First-principles data

Crystal; System; Method; Result
m-HfO2; nearest-neighbor Sr(Hf)–Ta(Hf) pair, charge -2, spin 1/2, about C1 symmetry, nucleus: O with 1 Ta at 2.04 Å and 2 Hf at 2.06 to 2.12 Å, 2.04 Å from the atom with the most spin; HSE; "¹⁷O A_iso 3.72 MHz; ¹⁷O anisotropic HFCC A_aniso (A∥ = A_iso + 2A_aniso) -3.47 MHz; atomic spin population (Voronoi partitioning) 0.038 electrons; p-projected spin magnetization within the atom's PAW sphere 0.004 electrons"
monoclinic ZrO2; nearest-neighbor C(O)–Sc(Zr) pair, charge +1, spin 1, on the O site with 3 Zr at a mean 2.09 Å, about C1 symmetry, nucleus: O with 4 Zr at 2.12 to 2.33 Å, 2.59 Å from the atom with the most spin; HSE; "¹⁷O A_iso -11.3 MHz; ¹⁷O anisotropic HFCC A_aniso (A∥ = A_iso + 2A_aniso) -2.75 MHz; ¹⁷O quadrupole coupling constant -0.95 MHz; EFG asymmetry (Vxx − Vyy)/Vzz 0.47; atomic spin population (Voronoi partitioning) 0.039 electrons; l = 0 projected spin population in the atom's PAW sphere 0.003 electrons"